Simulation summary

| Compound | Case | Functional | Remark | ΔΦBn at the top interface vs. the unmodified interface [eV] |
|---|---|---|---|---|
| Mo(110)/w-Al0.67Sc0.33N(0001)/Mo(110) capacitor in short circuit | 8 cation planes thick, ordered alloy with zigzag chains of the rarer cation, bcc Mo strained to fit the film, abrupt single-domain model, with Pt in place of the metal of the electrode's first plane at its top interface, polarized toward the top interface | LDA on r2SCAN+rVV10 geometries | not checked against measurements; an electrode reconstructed | 0.18 |